Calculated properties

With r²SCAN with HSE06 band edges, we obtain for Al$_{\mathrm{Si}}$ in CaMg$_3$SiN$_4$ in I4$_1$/a, No. 88 (remark: further charges may be stable) a no. of unpaired e⁻ (charge 0) of 1 and a no. of unpaired e⁻ (charge -1) of 0.00.
With r²SCAN+U, we obtain for the (100) surface of Ti15TaO32 in P-4m2 (ending in Ti4O8 over Ti4O8 and Ti3TaO8) a work function Φ of 4.06 eV.